Calculated properties

At the PET-OMat-S (machine-learned potential) level, Pd₄Cu (I4/mmm) shows a formation enthalpy of -0.05 eV/atom.
According to vdW-DF, Zn₅Se₃Te₂ (R3m) (remark: doubtful: it includes the strain energy of another functional's geometry) has a formation enthalpy of -0.58 eV/atom.
At the PET-OMat-S (machine-learned potential) level, a sheet of ZrSn2SSe5 (Cm) (1 layer) (remark: doubtful: it includes the strain energy of another functional's geometry) shows a formation enthalpy of -0.65 eV/atom.
According to rSCAN, Mg₂C (P3̄m1) (remark: doubtful: it includes the strain energy of another functional's geometry) has a formation enthalpy of 0.55 eV/atom.
According to r²SCAN, In₂BiSe₂S₂ (Imma) has a formation enthalpy of -0.52 eV/atom.
At the HSE level, HfTiV₂O₈ (Cmmm) (remark: doubtful: it includes the strain energy of another functional's geometry) shows a formation enthalpy of -2.95 eV/atom.
According to r2SCAN+SOC, PtAu₃ (Pmmm) has a formation enthalpy of 0.02 eV/atom.
According to PET-OMat-S (machine-learned potential), PdCu₂Sn₂ (P6̄m2) has a formation enthalpy of -0.13 eV/atom.
At the MS-PBEl level, a free-standing 2D crystal of La₂SeF₂Cl₂ (R3̄m) (thickness 1 layer) (remark: doubtful: it includes the strain energy of another functional's geometry) shows a formation enthalpy of -2.99 eV/atom.
At the GGA-PBEsol level, InSn₃Bi (P2₁/m) shows a formation enthalpy of 0.01 eV/atom.
According to OFR2, Hf₂TiRh₃ (P4/mmm) (remark: doubtful: it includes the strain energy of another functional's geometry) has a formation enthalpy of -0.79 eV/atom.
At the GGA-PBEsol level, Mg₃Zn₃Ga₂ (Cmcm) shows a formation enthalpy of -0.09 eV/atom.
At the PET-MAD-S 1.6 (machine-learned potential) level, Mg4La4Zn3CdIn4 (P-43m) shows a formation enthalpy of -0.42 eV/atom.
According to PET-OMat-S (machine-learned potential), MgAg₂Cu (I4̄m2) has a formation enthalpy of -0.10 eV/atom.
According to r²SCAN, Y₂AlN₃ (C2/m) has a formation enthalpy of -1.55 eV/atom.
At the PET-MAD-S 1.6 (machine-learned potential) level, α′-Ag₃In shows a formation enthalpy of -0.03 eV/atom.
According to r2SCAN+D3(BJ), HfN (P6₃/mmc) (remark: doubtful: it includes the strain energy of another functional's geometry) has a formation enthalpy of -1.94 eV/atom. As measured, HfN (NaCl type, Fm-3m) has a formation enthalpy of -1.914 eV/atom.
According to PET-OMat-S (machine-learned potential), ScHfCoZn (P4mm) has a formation enthalpy of -0.34 eV/atom.
According to SevenNet-0 (machine-learned potential), LaY3Te4O4 (C2) has a formation enthalpy of -2.40 eV/atom.
At the r2SCAN+SOC level, Ti₂CSb (P6₃/mmc) (remark: doubtful: it includes the strain energy of another functional's geometry) shows a formation enthalpy of -0.81 eV/atom.
According to MACE-MPA-0 (machine-learned potential), Mg₄Sc₅Al (P4/mmm) has a formation enthalpy of -0.12 eV/atom.
According to HSE, Hf₃Ni₂Si₄ (C2/m) (remark: doubtful: it includes the strain energy of another functional's geometry) has a formation enthalpy of -0.83 eV/atom.
At the GGA-PBEsol level, K₄Zn₂PbSn (Amm2) shows a formation enthalpy of -0.13 eV/atom.
According to r²SCAN, YHfIr₂ (P4/mmm) has a formation enthalpy of -1.01 eV/atom.
At the r²SCAN level, Ba₂SeH₂ (P3̄m1) shows a formation enthalpy of -1.31 eV/atom.
According to GGA-PBEsol, CoPdGe₂Si₂ (R3m) has a formation enthalpy of -0.31 eV/atom.
At the GGA-PBEsol level, MgYGe (I4/mmm) shows a formation enthalpy of -0.72 eV/atom.
At the GGA-PBEsol level, Eu2Se3S (Imm2) shows a formation enthalpy of -1.38 eV/atom.
According to HSE, TiRhCoZn (F-43m) (remark: doubtful: it includes the strain energy of another functional's geometry) has a formation enthalpy of -0.55 eV/atom.
According to r2SCAN+SOC, In5Ga2Sb7 (F222) (remark: doubtful: it includes the strain energy of another functional's geometry) has a formation enthalpy of 0.01 eV/atom.
According to r²SCAN, Zr6Co6Li2Ni (Immm) has a formation enthalpy of -0.12 eV/atom.
At the BEEF-vdW level, SnGe₃Se₃Te (R3m) (remark: doubtful: it includes the strain energy of another functional's geometry) shows a formation enthalpy of -0.23 eV/atom.